First-principles data

gaseous GaMe2(NHtBu), name: (tert-butylamido)dimethylgallium by binary-encounter-Bethe (BEB) theory on G0W0 levels//ωB97X-D3(BJ) (remark: not checked against measurements) => incident electron energy at maximum ionization cross section 74 eV
gaseous MgO, name: magnesium monoxide by binary-encounter-Bethe (BEB) theory on G0W0 levels//ωB97X-D3(BJ) (remark: not checked against measurements; spin-contaminated) => incident electron energy at maximum ionization cross section 61 eV
gaseous SiMe3(iPr), name: isopropyltrimethylsilane by binary-encounter-Bethe (BEB) theory on G0W0 levels//ωB97X-D3(BJ) (remark: not checked against measurements) => incident electron energy at maximum ionization cross section 70 eV
gaseous Sn(SMe)4, name: tetrakis(methanethiolato)tin by binary-encounter-Bethe (BEB) theory on G0W0 levels//ωB97X-D3(BJ) (remark: not checked against measurements) => incident electron energy at maximum ionization cross section 62 eV
gaseous AlMe(PH3), name: methyl(phosphine)aluminium by binary-encounter-Bethe (BEB) theory on G0W0 levels//ωB97X-D3(BJ) (remark: not checked against measurements) => incident electron energy at maximum ionization cross section 55 eV
gaseous Si(NCO)4, name: tetrakis(isocyanato)silane by binary-encounter-Bethe (BEB) theory on G0W0 levels//ωB97X-D3(BJ) (remark: not checked against measurements) => incident electron energy at maximum ionization cross section 92 eV
gaseous SeMe(CF3), name: methyl(trifluoromethyl)selenium by binary-encounter-Bethe (BEB) theory on G0W0 levels//ωB97X-D3(BJ) (remark: not checked against measurements) => incident electron energy at maximum ionization cross section 88 eV
gaseous BCl(NH2)2, name: diaminochloroborane by binary-encounter-Bethe (BEB) theory on G0W0 levels//ωB97X-D3(BJ) (remark: not checked against measurements) => incident electron energy at maximum ionization cross section 74 eV
gaseous Mg(OAc), name: (acetato)magnesium by binary-encounter-Bethe (BEB) theory on G0W0 levels//ωB97X-D3(BJ) (remark: not checked against measurements) => incident electron energy at maximum ionization cross section 74 eV
gaseous BCl2(NCO), name: dichloro(isocyanato)borane by binary-encounter-Bethe (BEB) theory on G0W0 levels//ωB97X-D3(BJ) (remark: not checked against measurements) => incident electron energy at maximum ionization cross section 79 eV
gaseous Te(OH)2, name: dihydroxotellurium by binary-encounter-Bethe (BEB) theory on G0W0 levels//ωB97X-D3(BJ) (remark: not checked against measurements) => incident electron energy at maximum ionization cross section 72 eV
gaseous ZnMe(SH), name: methyl(sulfanyl)zinc by binary-encounter-Bethe (BEB) theory on G0W0 levels//ωB97X-D3(BJ) (remark: not checked against measurements) => incident electron energy at maximum ionization cross section 72 eV
gaseous Se(OH)(OiPr), name: hydroxo(isopropoxo)selenium by binary-encounter-Bethe (BEB) theory on G0W0 levels//ωB97X-D3(BJ) (remark: not checked against measurements) => incident electron energy at maximum ionization cross section 76 eV